Calculated properties

| Formula | Symmetry | Theory | Result |
|---|---|---|---|
| Zr2InN | P63/mmc | SevenNet-0 (machine-learned potential) | volume 18 Å³/atom |
| ScSmP2 | R-3m | DFT-r2SCAN | energy of formation -1.6 eV/atom |